Calculations on one Br atom on free-standing graphene with a six-atom hole (one ring) whose 6 rim atoms are replaced by N with RPBE-D3(0) on r²SCAN+rVV10 geometries (remark: barely checked against measurements) yield an energy relative to an adatom on the pristine sheet, at its deepest site of 0.32 eV.